Formula  Space group  Method  Result
NaCeNi2P2  P-3m1  r2SCAN  density 5.38 g/cm³; energy above competing phases 68 meV/atom; cohesive energy 4.39 eV/atom; states at Fermi level 0.37 per eV per atom
Nb8Li3Na5O24  R3  r2SCAN, of the electrons alone, at long wavelengths  refractive index 2.181; birefringence 0.079